PBEsol+DMFT run on monoclinic BiMnSe₂I (C2/m), Si atom occupying a Bi lattice site, Si doping level: 25% (remark: not the ground state) finished: largest lasting moment of a d shell in the paramagnet = 4.842 μB, largest instantaneous moment of a d shell = 4.858 μB
r2SCAN+rVV10 run on K3LaBr6 (R-3), Sr substituting for K (site 1 of 2), 1 in 12 (remark: doubtful: the moment doesn't fit the electron count, so bands are partly filled on this k-mesh) finished: net spin moment of the cell = 0.773 μB, largest spin moment on one atom = 0.193 μB
DFT-LDA run on cubic FeCo (110) (Pm-3m), 7.9 Å thick finished: net magnetic moment = 2.16 μB/atom
DFT (PBEsol) run on Co4PdAl5 (P4/mmm), (101) surface, 11.0 Å film finished: net magnetic moment = 0.17 μB/atom
mBEEF run on MoSi2-type PdTi₂ (101) (I4/mmm), 8.8 Å thick (remark: doubtful: it includes the strain energy of another functional's geometry) finished: surface energy = 2.11 J/m2
HISS run on alpha-Ti finished: density of states within about 0.2 eV of the Fermi level = 0.510 states/eV per atom, mean Fermi velocity = 4.743 10⁵ m/s
HISS run on Mg2Sc2MnS6, (110) film, about 10 Å thick (on the ordered crystal's own axes), with Se for the outermost S finished: net magnetic moment = 0.45 μB/atom
r2SCAN+SOC run on triclinic TiNb₂Ta₃C₆ (P1), neutral vacant C site (site 5 of 6), supercell of 24 atoms finished: density of states within about 0.4 eV of the Fermi level = 0.317 states/eV per atom
WC run on φ-In₂Ag, Cd atom occupying an Ag lattice site, Cd doping level: 25% finished: density of states within about 0.4 eV of the Fermi level = 0.394 states/eV per atom
rVV10 run on rhombohedral WNbS₄ (R3m), neutral antisite Nb on the W sublattice (site 1 of 2), supercell size: 36 atoms, reference: pure elements finished: formation energy = -0.91 eV
PBEsol+D3(BJ) run on orthorhombic AlIn₅As₃Sb₃ (Amm2), neutral antisite Al on the Sb sublattice (6-fold site), supercell size: 24 atoms, reference: pure elements (remark: doubtful: it includes the strain energy of another functional's geometry) finished: formation energy = 0.99 eV
r2SCAN meta-GGA run on hexagonal CuBa₂LiP₂ (P-6m2) finished: mean electron effective mass = 0.52 m_e